First-principles data

Task: estimate the DFT-r2SCAN result for a Zn atom (with a share of the trapped electrons; neighbours O at 1.97, 2.01 and 2.14 Å; nearest metal Ga at 2.49 Å; 1.62 Å from the defect) at an O vacancy holding one H (charge -1; as H on metal; the missing O was bonded to 2 Ga and 1 Zn; nearest metals Ga at 1.6 Å, Zn at 1.6 Å, Ga at 1.9 Å, Zn at 3.6 Å and Ga at 3.8 Å) in InGaZnO4 with an amorphous structure (remark: a learned potential made the glass; metals trap two of the electrons, and in HSE06 such forms are almost never as stable as charge +1; includes a lasting rearrangement of the glass).
Answer: change in s-orbital occupation in the atomic sphere relative to the same atom in the defect-free structure 0.06